crystal  system  method  remark  result
rutile (TiO$_2$)  manganese substituting for titanium, total magnetic moment 4 μB for q = -1 and 5 μB for q = -2  HSE06 hybrid DFT  the carrier changes its orbital on the way; depends on the cell's size; the host also self-traps holes; such barriers missed their lab check, and real ones can be far lower  Marcus activation energy for hole capture by the defect in charge state -2 0.25 eV
amorphous In-Ga-Zn oxide (In:Ga:Zn = 3:1:2)  Zn atom (with a share of the trapped electrons; neighbours O at 1.92, 2.08 and 2.21 Å; nearest metal Ga at 2.47 Å; 2.64 Å from the defect) at interstitial H (charge -1; as a hydroxyl; nearest metals Ga at 2.3 Å, Zn at 2.6 Å, In at 2.7 Å, Ga at 2.8 Å and In at 2.8 Å)  HSE06 on r2SCAN geometries  such values missed their lab check; a learned potential made the glass; it may ionize in a larger cell; metals trap two of the electrons, and in HSE06 such forms are almost never as stable as charge +1  nuclear quadrupole coupling constant C_Q of ⁶⁷Zn 29.8 MHz; quadrupole asymmetry parameter η 0.74
Si$_{0.5}$Ge$_{0.5}$(100) p(2×2) buckled-dimer surface with 6.5 H atoms nm⁻² adsorbed on the initially clean surface  1.23 nm² surface cell  r2SCAN+rVV10  one random arrangement of the alloy; this method missed its lab check on level shifts  highest occupied energy level in the top half of the slab with respect to vacuum -5.04 eV; E$_{LUMO}$ − E$_{vac}$ for the upper half of the slab -3.58 eV
amorphous In-Zn oxide (In:Zn = 1:3)  O atom (bonded to 3 In and 1 Zn; 3.23 Å from the defect) at an O vacancy holding one H (charge +1; as H on metal; the missing O was bonded to 1 In and 3 Zn; nearest metals Zn at 1.8 Å, Zn at 2.0 Å, In at 2.4 Å, Zn at 2.5 Å and Zn at 3.0 Å)  r2SCAN meta-GGA  not checked against measurements; a learned potential made the glass; without the cell's charged background, about 0.2 eV higher per unit of positive charge; with the core hole its sign may differ  initial-state O 1s core-level shift (CLS) from the mean O binding energy in the defect-free film 0.28 eV; change in the atom's initial-state O 1s binding energy on introducing the defect 0.13 eV